DFT results

With RPBE on rescaled r2SCAN geometries, we obtain for the Ni-N pair (Ni on Cu's site and interstitial N) in Cu [Fm-3m] (108-site supercell, 3.14 Å apart, sharing 3 host neighbours, N beside 6 Cu) (remark: not checked against measurements) a binding energy (positive if they attract) of -0.059 eV.
With PBEsol on rescaled r2SCAN geometries, we obtain for interstitial C paired with interstitial O in Mo [Im-3m, No. 229] (108-site supercell) (remark: not checked against measurements; the interaction reaches far, so further shells and periodic images may matter) a binding energy (of the most stable configuration found, positive if they attract) of 0.478 eV.